| compound | symmetry | system | functional | remark | substitution energy [eV] |
|---|---|---|---|---|---|
| Sr$_{3}$CdF$_{8}$ | Pm-3m, #221 | Hg on the Cd site (Hg$_\text{Cd}$), substitution level 1/4 | PBE+D3(BJ) | doubtful: it includes the strain energy of another functional's geometry | 2.21 |